{"formula": "monoclinic PtV2S6", "sg": "C2/m", "xc": "HSE06+D3(BJ)", "remark": "doubtful: it includes the strain energy of another functional's geometry", "ΔHf [eV atom⁻¹]": -0.83}
{"formula": "tetragonal Sc2HfGa", "sg": "P4/mmm", "case": "(110) surface plane, 9.0 Å film", "xc": "r²SCAN+SOC", "electron work function [eV]": 3.70}
{"formula": "hexagonal Hf4AlC2Se", "sg": "P-6m2", "case": "Te atom occupying a Se lattice site, 1 in 4", "xc": "DFT-HSE06", "mean density of states in a window of roughly ±0.4 eV centred on EF [states/eV per atom]": 0.188}
{"formula": "TaNbW4Mo2", "sg": "P-4m2", "case": "Zr substituting for W (site 1 of 3), 25% Zr", "xc": "rev-vdW-DF2", "mean density of states in a window of roughly ±0.4 eV centred on EF [states/eV per atom]": 0.734}
{"formula": "Sc4SbTe3", "sg": "Cmmm", "case": "Sn substituting for Sb, 1 in 4", "xc": "DFT-r2SCAN", "mean density of states in a window of roughly ±0.4 eV centred on EF [states/eV per atom]": 0.650}
{"formula": "YPd2Si", "sg": "P63/mmc", "case": "(10-10) surface, 14.7 Å film", "xc": "DFT-r2SCAN", "electron work function [eV]": 3.50}
{"formula": "rhombohedral CaNi2RuO6", "sg": "R3", "case": "neutral Ni vacancy (site 2 of 2), 40-atom cell", "xc": "optB88-vdW+U", "remark": "doubtful", "mean density of states in a window of roughly ±0.4 eV centred on EF [states/eV per atom]": 0.621, "spin polarisation of the electronic states near the Fermi level [%]": -9.78, "cell spin magnetic moment [μ_B]": 6.823, "largest on-site spin moment [μ_B]": 1.620}
{"formula": "tetragonal Pb3SeTe2", "sg": "P4/nmm", "case": "(001) surface plane, 18.8 Å film", "xc": "SCAN+rVV10", "ionization potential (IP) [eV]": 4.62}
{"formula": "tetragonal CoNiAgAl3", "sg": "I4/mmm", "xc": "MACE-MPA-0 (machine-learned potential)", "ΔHf [eV atom⁻¹]": -0.42}
{"formula": "cubic ScMnRh2", "sg": "Fm-3m", "case": "Co atom occupying a Rh lattice site, 1 in 16", "xc": "DFT-PBEsol", "mean density of states in a window of roughly ±0.4 eV centred on EF [states/eV per atom]": 0.467, "spin polarisation of the electronic states near the Fermi level [%]": 40.55, "cell spin magnetic moment [μ_B]": 34.52, "largest on-site spin moment [μ_B]": 3.643}
{"formula": "orthorhombic Ba2Nb2O7", "sg": "Cmc2_1", "xc": "HISS", "calculated maximum gap around the Fermi energy [eV]": 5.181, "calculated highest occupied to lowest unoccupied eigenvalue gap [eV]": 5.181}
{"formula": "Na2AgCl3", "sg": "I4/mmm", "case": "neutral Na vacancy, 30-atom cell, from the pure elements", "xc": "DFT (LDA)", "remark": "doubtful: it includes the strain energy of another functional's geometry", "formation enthalpy [eV]": 3.80}
{"formula": "tetragonal YCo4Sn6", "sg": "I-42m", "case": "(100) surface plane, 9.9 Å film", "xc": "DFT-HSE06", "remark": "doubtful", "electron work function [eV]": 4.27}
{"formula": "PtNiCu2", "sg": "I4/mmm", "case": "Rh substituting for Ni, 1 in 8", "xc": "MACE-MPA-0 (machine-learned potential)", "substitutional energy [eV]": 0.34}
{"formula": "LiFeCl4", "sg": "I-4", "case": "(100) surface, 11.1 Å film", "xc": "DFT-HSE06", "largest on-site spin moment [μ_B]": 3.864}
{"formula": "MnPt3Sb8", "sg": "R-3", "case": "(0001) surface, 3.7 Å film", "xc": "DFT-HSE06", "remark": "not the ground state", "electron work function [eV]": 4.37}
{"formula": "tetragonal BaAg4Zn4", "sg": "I4/m", "case": "(101) surface plane, 8.1 Å film", "xc": "DFT-HSE06", "calculated energy band gap [eV]": 0.00}
{"formula": "HfTiNi2", "sg": "P21/m", "case": "(010) surface, 5.9 Å film", "xc": "DFT-HSE06", "electron work function [eV]": 3.95}
{"formula": "cubic HInO2", "sg": "P2_13", "observed": "HInO2 (phase not stated): band gap 3.7 eV", "xc": "PBE0", "calculated maximum gap around the Fermi energy [eV]": 4.101, "calculated highest occupied to lowest unoccupied eigenvalue gap [eV]": 4.101}
{"formula": "RhGa4Al", "sg": "I4/mcm", "case": "Sn substituting for Al, 1 in 4", "xc": "DFT-PBEsol", "remark": "doubtful", "substitutional energy [eV]": 0.74}
{"formula": "tetragonal NbRuRhAl", "sg": "P4mm", "case": "(110) surface plane, 4.2 Å film", "xc": "PET-OMat-S (machine-learned potential)", "surface formation energy [J/m^2]": 1.97}
{"formula": "trigonal SrPt2CuSi2", "sg": "P-3m1", "case": "(10-10) surface plane, 10.8 Å film", "xc": "DFT-r2SCAN", "surface formation energy [J/m^2]": 1.60}
{"formula": "Ta3Mo", "sg": "I4/mmm", "case": "(100) surface, 9.2 Å film", "xc": "DFT (LDA)", "electron work function [eV]": 4.54}
{"formula": "tetragonal KTlTe2", "sg": "I4/mcm", "case": "I atom occupying a Te lattice site, 1 in 16", "xc": "optB86b-vdW", "remark": "doubtful: it includes the strain energy of another functional's geometry", "substitutional energy [eV]": -1.25}